| formula | space group | system | theory | remark | result |
|---|---|---|---|---|---|
| B2InN3 | P3m1 | Zn incorporated on the In sublattice (Zn(In)) (site 2 of 2), 1 in 8 | r2SCAN+D3(BJ) | - | calculated HOMO-LUMO gap 0.000 eV |
| AsGa2P | P3m1 | neutral native As interstitial (As(i)), 36-atom cell | HSE03 | doubtful: the step to a band edge, which was taken from another method's bands, may not hold here | calculated HOMO-LUMO gap 0.117 eV |
| LuAgV4O12 (lutetium silver vanadium oxide) | P-1 | neutral O vacancy defect (Va(O)) (site 6 of 6), 36-atom cell | B3LYP | - | calculated HOMO-LUMO gap 2.074 eV; total spin moment per cell 2 μ_B; highest spin moment of any atom 1.153 μ_B |
| In5P3As2 | Cm | Sb substituting for As (site 2 of 2), 1 in 6 | revTPSS | - | calculated HOMO-LUMO gap 0.059 eV |
| rhombohedral tetraboron carbide | R-3m | neutral B vacancy defect (Vac(B)) (next to 5 B and 1 C), 30-atom cell | DFT (PBE) | - | calculated HOMO-LUMO gap 0.000 eV |
| Hg2SeTe | R3m | Al substituting for Hg (next to 1 Se and 3 Te), 1 in 14 | PBEsol+D3(BJ) | - | calculated HOMO-LUMO gap 0.000 eV |
| PdCu2O4 | C2/c | neutral Pd vacancy, 28-atom cell | DFT (PBEsol) | - | calculated HOMO-LUMO gap 0.000 eV |
| HfSn3S8 (hafnium tin sulfide) | Cm | Bi incorporated on the Sn sublattice (Bi(Sn)) (site 3 of 3), 1 in 6 | DFT (PBE) | doubtful: the moment doesn't fit the electron count, so bands are partly filled on this k-mesh | calculated HOMO-LUMO gap 0.000 eV |
| tetragonal argentic oxide | - | neutral Ag vacancy defect (Vac(Ag)) (2-fold site), 32-atom cell | DFT (PBE) | - | calculated HOMO-LUMO gap 0.000 eV |
| HfVO4 | Pmn21 | Bi substituting for V, 1 in 4 | DFT (PBE) | - | calculated HOMO-LUMO gap 0.130 eV |
| AsGaInN | I212121 | Al incorporated on the In sublattice (Al(In)), 1 in 8 | PBE+D3(BJ) | doubtful: the cell isn't fully relaxed | calculated HOMO-LUMO gap 0.000 eV |
| Mg6ZnS7 (magnesium zinc sulfide) | R-3m | neutral antisite S on the Mg sublattice (S(Mg)) (site 3 of 3), 42-atom cell | HSE06+D3(BJ) | - | calculated HOMO-LUMO gap 1.178 eV; total spin moment per cell 2 μ_B; highest spin moment of any atom 0.646 μ_B |
| HfZrO4 | Pc | neutral Zr vacancy, 24-atom cell | DFT (PBE) | - | calculated HOMO-LUMO gap 0.000 eV |
| cadmium dichloride | - | Sb incorporated on the Cd sublattice (Sb(Cd)) in a sheet, 25% Sb | LAK | - | calculated HOMO-LUMO gap 1.680 eV |
| InGa3Te4 (indium gallium telluride) | P3m1 | Si incorporated on the Ga sublattice (Si(Ga)) (site 1 of 6), 16.7% Si | r2SCAN+D4 | - | calculated HOMO-LUMO gap 0.000 eV |
| YSc4GaN6 | P2/m | Si substituting for N (site 2 of 4), 1 in 12 | revPBE | - | calculated HOMO-LUMO gap 0.000 eV |
| Cd4Hg2SSe5 | P3m1 | neutral Cd vacancy defect (Vac(Cd)) (site 4 of 4), 36-atom cell | DFT (PBE) | - | calculated HOMO-LUMO gap 0.000 eV |
| β-trilithium nitride | P63/mmc | neutral antisite Li on the N sublattice (Li(N)), 24-atom cell | DFT (PBE) | - | calculated HOMO-LUMO gap 0.000 eV |
| cobaltous chloride | - | neutral Cl vacancy defect (Vac(Cl)) in a sheet, 36-atom cell | PW91 | - | calculated HOMO-LUMO gap 0.000 eV |
| CuPt-ordered As2GaIn | - | neutral In vacancy defect (Vac(In)), 28-atom cell | r2SCAN meta-GGA | - | calculated HOMO-LUMO gap 0.000 eV |
| silver aluminum ditelluride | I-42d | Sn incorporated on the Al sublattice (Sn(Al)), 25% Sn | DFT-LDA | - | calculated HOMO-LUMO gap 0.000 eV |
| Ga4Se3S | P3m1 | neutral S-on-Se antisite (site 2 of 3), under +2% of biaxial strain in the (0001) plane, 32-atom cell | RPBE+D3 | - | calculated HOMO-LUMO gap 0.612 eV |
| GaAlN2 (gallium aluminum nitride) | P3m1 | Si incorporated on the Al sublattice (Si(Al)) (site 3 of 3), 16.7% Si | HSE06 hybrid DFT | - | calculated HOMO-LUMO gap 0.000 eV |
| α-quartz germanium(IV) oxide | - | neutral Ge vacancy defect (Vac(Ge)), 27-atom cell | HSE06@PBE | - | calculated HOMO-LUMO gap 2.076 eV; total spin moment per cell 4 μ_B; highest spin moment of any atom 0.613 μ_B |